Computed values

formula  symmetry  system  functional  computed electronic band gap [eV]
HfNbMo3  R3m  -  PBEsol  0.0
tetragonal YTiC  #129  -  PBEsol+DMFT  0.0
monoclinic HfZr2SeS5  #8  -  evGW0@PBEsol  1.7
orthorhombic MnIr2  #65  uniaxial strain ε = +2.4% along [010]  HSE06  0.0
Mg3ZnSe4  Amm2  +1% biaxial strain in the (010) plane  HSE06  3.1
tetragonal Ni5SiP  #123  -  HSE12  0.0
tetragonal Ti2TaZrN4  #139  lattice parameters set to Ti2TaNbN4 values  HSE06  0.0
MgRhCuZn  Pmmm  -  HSE06  0.0